Simulation summary

Na₇CuGa₈Si₁₆O₄₈ in #5 by HSE06 => theoretical energy band gap 3.6 eV
epsilon-NiIn(101̄0), without spin polarization by r2SCAN => surface energy σ 1.3 J m⁻²
Cs₂Rb₂PdTe₂Cl₂(110) in #55 by r2SCAN+rVV10 => surface energy σ 0.3 J m⁻²
GaAlTe₂ (gallium aluminum telluride) in #186, neutral vacancy on the aluminum sublattice (VAl) by r2SCAN+rVV10 => change in net spin moment caused by a single vacancy 0.00 Bohr magnetons
HoPd₃S₄ (holmium palladium sulfide) in #223, (211)-oriented surface by RPBE => O adsorption energy (RPBE) 0.76 eV, CO adsorption energy (RPBE) -0.86 eV, relative adsorption energy Ead(O) − Ead(CO) at the RPBE level 1.63 eV
Tl₂NbV₅O₁₆ (thallium niobium vanadium oxide) in #11 by r2SCAN => magnetization M 0.0 μB/atom
Cs₄LiAg₃Te₂S₂(001) in #3 by HSE06, as a correction to r2SCAN+rVV10 => HSE06 ionization potential 1.96 eV, hybrid-functional (HSE06) electron affinity at the most stable facet -0.13 eV
LaAcCoAlO₆(210) in #131, without spin polarization by r2SCAN => surface energy σ 1.8 J m⁻²
Ba₂LuBO₂N₂ in #12 by r2SCAN => magnetization M 0.0 μB/atom
HfNi₃ intermetallic in #139 by r2SCAN => r.m.s. velocity on the Fermi surface 3.98 10⁵ m/s, ωp (E ∥ a) 3.81 eV, Drude plasma frequency for E ∥ b 3.81 eV, ωp,c 1.45 eV
Cd₁₆TeS₁₅(110) in #229 by r2SCAN+rVV10 (remark: perhaps lowered by a distortion) => surface energy σ 0.7 J m⁻²
Li2CaGeO4 in I-42m, (100) surface by r2SCAN => surface energy σ 1.1 J m⁻²
TaAsS₂ in #164 by r2SCAN (remark: the magnetic order is undecided) => maximum atomic magnetic moment μ_max 0.30 Bohr magnetons, μ_0M_s 0.09 T, spin polarization ratio at the Fermi energy (absolute value) 59 %, ferromagnetic stabilization energy relative to the lowest competing magnetic order 0.0 meV per magnetic atom
Lu₁₁AgTa₄O₂₈ (lutetium silver tantalum oxide) in #1 by r2SCANh => magnetization M 0.0 μB/atom
Ac₂O₂(CN₂) in #64 by DD-r2SCANH with spin-orbit coupling => Eg^dir − Eg (DD-r2SCANH) 0.00 eV
Ta2Ni5Pd in P4/mmm by PBEsol => volume per atom 12 Å³ per atom